Simulation summary

- HfTaC2 (C2/m), on the lattice of TaNbC2: DFT-LDA electronic density of states near the Fermi level (within about 0.4 eV) 0.259 states/eV per atom
- CrCa2P3 (P-1), -3% biaxial strain in the (001) plane, other dimensions held: DFT (PBEsol) electronic density of states near the Fermi level (within about 0.4 eV) 0.483 states/eV per atom, strain energy per atom 12.96 meV atom⁻¹, avg. in-plane stress (+ = tension) -3.885 GPa
- Zn2Rh4TiGe (P4/mmm), P4/mmm order with 100% unlike pairs: r2SCAN meta-GGA electronic density of states near the Fermi level (within about 0.4 eV) 0.315 states/eV per atom
- Mo3TaSe6Te2 (Cm), +2% uniaxial strain along [100], other dimensions held: rVV10 electronic density of states near the Fermi level (within about 0.4 eV) 0.426 states/eV per atom, strain energy per atom 1.329 meV atom⁻¹, tension-positive uniaxial stress 0.867 GPa